| Crystal | Method | Remark | Reaction barrier measured from the adsorbed reactant [eV] |
|---|---|---|---|
| the reaction SiCl3CH3* → SiCl2CH3* + Cl* on Ni/Si-terminated NiSi(111) | RPBE//rev-vdW-DF2 | the reactant is unbound in this method, so this means little | 0.93 |
| loss of one F atom from adsorbed CF3CCHC(CF3)O to the surface, forming CF3CCHC(CF2)O* and F*, on Al-terminated CuAl2(001) (θ phase) | r2SCAN+rVV10//rev-vdW-DF2 | the same calculation in rev-vdW-DF2 missed its lab check; the surface itself rearranges | 0.46 |